Simulation summary

Task: estimate the r²SCAN+rVV10 result for mercury beryllium telluride (HgBeTe2) (space group P-4m2, no. 115).
Answer: formation enthalpy -0.26 eV atom⁻¹

Task: estimate the r²SCAN result for WBAs (space group Cmcm, no. 63).
Answer: formation enthalpy -0.01 eV atom⁻¹

Q: What does DD-RSH-CAM with spin-orbit coupling give for rubidium fluoride (space group P63/mmc, no. 194)?
A: The theoretical DD-RSH-CAM Eg(min. direct) − Eg(fundamental) is 0.00 eV.

Task: estimate the r²SCAN result for zirconium copper sulfide (Zr3CuS) (space group Cmcm, no. 63).
Answer: modulus of rigidity 42 GPa and Young's modulus 114 GPa